N dangling bond + F, backed by two Si, near the interface of Si3N4 on polar Al0.25Ga0.75N faces, 3.3 Å into a-Si3N4 from interface 1, where Si3N4 meets the metal-polar (0001) face of Al0.25Ga0.75N; r2SCAN (remark: one site in one model; a lower structure may be missing; the passivant doesn't stay bonded at the defect; the defect moves or rebonds away from this site; the same calculation in HSE06 missed its lab check); thermodynamic charge-state transition energy (-1/-2) from the valence band top of Al0.25Ga0.75N: 1.44 eV
an N dangling bond (backed by three Al) with Se in place of the N near the interface of Al2O3 on Al0.25Ga0.75N(0001), 1.3 Å into the Al0.25Ga0.75N from interface 2, the N face, (000-1), of Al0.25Ga0.75N against Al2O3; HSE06 (remark: one site in one model; a metastable level; the carrier is trapped on other atoms nearby; this method missed its lab check); thermodynamic charge-state transition energy (+1/0) from the valence band top of Al0.25Ga0.75N: 0.62 eV
V_Ga near the SiO2/Al0.25Ga0.75N interface on the polar faces of Al0.25Ga0.75N, 0.8 Å into the Al0.25Ga0.75N from interface 1, the metal face, (0001), of Al0.25Ga0.75N against SiO2, at a site bonded to 3 N + 1 O; TASK (remark: one site in one model; a metastable level in HSE06; includes a wider rearrangement of the stack; not converged with the cell's size; the same calculation in HSE06 missed its lab check); thermodynamic charge-state transition energy (0/-1) from the valence band top of Al0.25Ga0.75N: 1.61 eV; thermodynamic charge-state transition energy (-1/-2) from the valence band top of Al0.25Ga0.75N: 1.08 eV